Computed values

Task: estimate the DFT-LDA result for intermetallic MnFe2Co4Ni5 (space group Pmmm, No. 47).
Answer: N(E) within ~0.4 eV of E_F 1.212 states/eV per atom, spin polarization ratio near the Fermi energy -6.75 % and largest single-site spin moment (m_max) 2.576 μ_B

Task: estimate the r2SCAN meta-GGA result for Mo5B2Si (space group I4/mcm, No. 140) (+2.4% (001) biaxial strain).
Answer: N(E) within ~0.4 eV of E_F 0.608 states/eV per atom, strain-induced change in total energy 21.24 meV/atom and average in-plane stress (σ_xx + σ_yy)/2 (tensile > 0) 10.56 GPa

Q: What does rev-vdW-DF2 give for Ge3Ga2Se6 (space group R3m, No. 160)?
A: The N(E) within ~0.4 eV of E_F is 0.215 states/eV per atom.

Task: estimate the DFT-LDA result for As2PBr (space group P3m1, No. 156).
Answer: N(E) within ~0.4 eV of E_F 0.338 states/eV per atom

Q: What does PBE+D3(BJ) give for TaAsI (space group P-6m2, No. 187) (in the unit cell of TaPI)?
A: The N(E) within ~0.4 eV of E_F is 0.603 states/eV per atom.

Task: estimate the DFT-LDA result for FeB-type TiSi (space group Pnma).
Answer: N(E) within ~0.4 eV of E_F 0.406 states/eV per atom

Q: What does DFT (PBEsol) give for MoSi2C3 (space group P3m1, No. 156) (+1.5% (0001) biaxial strain, out-of-plane dimension fixed)?
A: The N(E) within ~0.4 eV of E_F is 0.345 states/eV per atom, the strain-induced change in total energy is 8.009 meV/atom and the average in-plane stress (σ_xx + σ_yy)/2 (tensile > 0) is 7.610 GPa.

Q: What does DFT (PBEsol) give for MnPdOSe (space group Pm, No. 6) (in the unit cell of CrPdOSe)?
A: The N(E) within ~0.4 eV of E_F is 0.555 states/eV per atom and the largest single-site spin moment (m_max) is 2.976 μ_B.

Task: estimate the PW91 result for dititanium carbide (space group Fd-3m, No. 227).
Answer: N(E) within ~0.4 eV of E_F 0.538 states/eV per atom

Q: What does DFT (PBE) give for Ta5Nb5Si6 (tantalum niobium silicide) (space group I-4, No. 82) (+2.4% (001) biaxial strain, out-of-plane dimension fixed)?
A: The N(E) within ~0.4 eV of E_F is 0.421 states/eV per atom, the strain-induced change in total energy is 26.37 meV/atom and the average in-plane stress (σ_xx + σ_yy)/2 (tensile > 0) is 10.57 GPa.

Q: What does r2SCAN meta-GGA give for La5Pb3 (space group P63/mcm) (+1.2% biaxial strain in the (0001) plane)?
A: The N(E) within ~0.4 eV of E_F is 0.923 states/eV per atom, the strain-induced change in total energy is 3.362 meV/atom and the average in-plane stress (σ_xx + σ_yy)/2 (tensile > 0) is 1.236 GPa.

Q: What does DFT-LDA give for Ti2IrNiSi2 (titanium iridium nickel silicide) (space group Pmn21, No. 31) (+3% (100) biaxial strain)?
A: The N(E) within ~0.4 eV of E_F is 0.681 states/eV per atom.

Q: What does DFT (PBEsol) give for HfZr5N6 (space group P2/m) (-1.2% biaxial strain in the (001) plane)?
A: The N(E) within ~0.4 eV of E_F is 0.306 states/eV per atom, the strain-induced change in total energy is 5.324 meV/atom and the average in-plane stress (σ_xx + σ_yy)/2 (tensile > 0) is -6.064 GPa.

Task: estimate the GFN1-xTB (tight binding) result for Nb2WMoSe8 (niobium tungsten molybdenum selenide) (space group Imm2, No. 44) (-4.5% (010) biaxial strain).
Answer: N(E) within ~0.4 eV of E_F 0.622 states/eV per atom

Task: estimate the DFT (PBEsol) result for intermetallic Ru4CoNiAl6 (space group Cmmm, No. 65) (remark: doubtful).
Answer: N(E) within ~0.4 eV of E_F 0.520 states/eV per atom and spin polarization ratio near the Fermi energy -11.58 %

Q: What does GFN1-xTB (tight binding) give for Chevrel-phase Mo6PbS8 (-3% (0001) biaxial strain)?
A: The N(E) within ~0.4 eV of E_F is 0.593 states/eV per atom, the strain-induced change in total energy is 16.68 meV/atom and the average in-plane stress (σ_xx + σ_yy)/2 (tensile > 0) is -4.676 GPa.